At the LC-ωPBE-D3(BJ)/SMD//B3LYP-D4 level, the aqueous cleavage of the Si-O bond of Si(CH3)(OH)2-OSiH3 (a cluster model of a low-k organosilicate) by water (helped by NH4⁺) (extra explicit waters: 3, etchant: 1 M, mechanism: associative) (remark: this method missed its lab check; the change with temperature is unreliable) shows a base-10 logarithm of the per-bond Eyring rate in s⁻¹ at 80 °C and an etchant concentration of 1 mol L⁻¹ of -5.5. According to ωB97M-V//PBE0-D3(BJ), the gas-phase reaction cyclo[CH(CH3)CH2CH2CH2CH2CH2] → cyclo[C(CH3)CH2CH2CH2CH2CH] + H2 (remark: not checked against measurements) has a 298 K enthalpy of reaction of 117.0 kJ/mol. According to GGA-PBEsol, the band of the bend of GeH bonded to Ge and Si (the lower in wavenumber of 2 such; one mode per cell) at the reacting site after the step GeH3* → GeH* + H2(g) (at the two atoms of one dimer (Ge-GeH3 and Ge-H)) on (2×1) Si(001) with H termination everywhere else (simulation cell of 2.4 nm²) (remark: the product may have lower forms) has a wave number (harmonic) of 473 cm-1. According to RPBE, In<sub>2</sub>PdLi (Fm-3m, no. 225) (remark: not checked against measurements) has a squared free-carrier (Drude) plasma energy of 46.8 eV².